Calculated properties

V<sub>4</sub>O<sub>3</sub>F<sub>9</sub> [P1, triclinic] by r2SCAN+U → effective density of valence states at 300 K 4.4e+20 per cm³, distance to the next valence band of its spin 0.03 eV, distance to the valence top of the other spin 0.05 eV
natisite-type lithium titanium silicate by HSE → theoretical band gap 5.25 eV